Computed values

Task: estimate the DFT (PBEsol) result for NiRb₂F₄ (#139).
Answer: largest spin moment on one atom 1.564 μB

Q: What does EAM (force field) give for the (110) surface of TiW3 (Fm-3m) (11.1 Å film)?
A: The surface energy is 2.17 J/m2.

Q: What does DFT (r2SCAN) give for AlGa₄Ni (#140) (remark: doubtful)?
A: The density of states within about 0.4 eV of the Fermi level is 0.192 states/eV per atom.

Q: What does DFT (PBEsol) give for a neutral Se vacancy (site 1 of 4) in a sheet of Hf3TaSe8 (36-atom cell)?
A: The density of states within about 0.4 eV of the Fermi level is 0.290 states/eV per atom.

Task: estimate the optB86b-vdW result for a (110) slab of AlFeCr₂ (#216) (8.0-Å-thick slab) (remark: doubtful).
Answer: work function 4.90 eV

Q: What does r2SCAN+rVV10 give for a Li substitutional on Pd (LiPd) in Cu₂Pd₆B (#225) (1 in every 24 substituted) (remark: doubtful)?
A: The density of states within about 0.4 eV of the Fermi level is 0.460 states/eV per atom.

Task: estimate the DFT (PBEsol) result for a Pd substitutional on Co (PdCo) in CoRuSc₂ (#123) (1 in every 8 substituted).
Answer: density of states within about 0.4 eV of the Fermi level 0.679 states/eV per atom

Task: estimate the PET-OMat-S (machine-learned potential) result for a neutral Ti antisite on the Au site (TiAu) in AuTi₃N₂ (#194) (relative to the pure elements, supercell of 48 atoms).
Answer: formation energy 0.36 eV